Computed values

Formula & Symmetry & System & Theory & Remark & Electron affinity [eV] \\
\hline
(100) orthorhombic silver copper sulfide AgCuS surface & Cmcm & 3.9 Å slab & LDA & - & 3.3 \\
SnGeSe2 & Pmc21 & sheet, 4 layers & rev-vdW-DF2 & doubtful & 4.8 \\